Simulation summary

According to r²SCAN, a (001)-oriented surface of BGeTa$_{4}$ (P4/nbm) has an E$_{vac}$ − E$_{F}$ of 4.6 eV.

According to r²SCAN, a (112)-oriented surface of AlNiTa$_{4}$ (P4/nbm) (nonmagnetic calculation) has an E$_{vac}$ − E$_{F}$ of 4.2 eV.

At the r²SCAN level, the (001) surface of Ti4N3 (C2/m) shows an E$_{vac}$ − E$_{F}$ of 3.4 eV.

According to r²SCAN, a (100)-oriented surface of AgBa$_{6}$Na$_{23}$ (Fm$\bar{3}$m) has an E$_{vac}$ − E$_{F}$ of 2.6 eV.

According to r²SCAN, a (10$\bar{1}$0)-oriented surface of Pt$_{3}$Ta (P6$_{3}$/mmc) has an E$_{vac}$ − E$_{F}$ of 5.2 eV.

According to r²SCAN, a (130)-oriented surface of Al$_{3}$La$_{2}$Pd$_{4}$ (Cmce) has an E$_{vac}$ − E$_{F}$ of 3.4 eV.

At the r²SCAN level, a (100)-oriented surface of AlIrY (Pnma) shows an E$_{vac}$ − E$_{F}$ of 2.8 eV.

At the GGA-PBEsol level, a (211)-oriented surface of anti-rutile NTi$_{2}$ shows an E$_{vac}$ − E$_{F}$ of 3.4 eV.